Computed values

PBEsol run on α-cristobalite SiO2(101) with 4.9 single silanols per nm², band of the rock of CH3 bonded to N (the highest in wavenumber of 3 such; 3 modes per cell) at the reacting site after the step O-SiMe3* + Sn(NMe2)4 → O-Sn(NMe2)3* + SiMe3(NMe2) (earlier: SiMe3(NMe2) binds at O-H and loses NMe2 as HNMe2), 1.6 nm² cell (remark: not checked against measurements; the product may have lower forms) finished: infrared intensity (per cell, field normal to the surface) = 20 km/mol